Simulation summary

r²SCAN run on tetragonal Fe5GeB2 (I4/mcm, #140) finished: total magnetic moment per atom = 1.46 μB/atom
r2SCAN+U run on trigonal TlAgPuBr6 (P-31c, #163) finished: total magnetic moment per atom = 0.44 μB/atom
r²SCAN run on TiFe6Ga (P4/mmm) finished: total magnetic moment per atom = 1.65 μB/atom
r²SCAN run on orthorhombic Sc3Zr2Al (Cmmm, #65) finished: total magnetic moment per atom = 0.12 μB/atom